{"compound": "Nd2Mn3Cu9As7", "space_group": "P-6", "method": "r2SCAN", "bulk modulus [GPa]": 104}
{"compound": "Ba8P5Br", "space_group": "I-4", "system": "(100) surface", "method": "r2SCAN+rVV10", "remark": "perhaps lowered by a distortion", "surface energy [J/m2]": 0.77}
{"compound": "rhombohedral Ga3O3N", "space_group": "R-3m", "method": "HSE06", "complexity factor of the electrons in HSE06": 1, "electron mass in HSE06, in the lightest direction [mₑ]": 0.26, "electron mass in HSE06, in the heaviest direction [mₑ]": 0.26, "least vertical distance from the electrons' band to the next, near its edge, in HSE06 [eV]": 2.18, "assured complexity factor of the electrons in HSE06": 1, "assured density-of-states mass of the electrons in HSE06 [mₑ]": 0.25}
{"compound": "Y2Al3", "space_group": "Fdd2", "method": "r2SCAN", "shear modulus [GPa]": 47, "Young's modulus [GPa]": 116}